| formula | space group | case | functional | calculated E_gap [eV] |
|---|---|---|---|---|
| Zn4S2SeTe | P-4m2 | - | DD-RSH-CAM | 2.22 |
| MoPdCoNiGe2 | No. 99 | 2 + 2 superlattice | AM05 | 0.00 |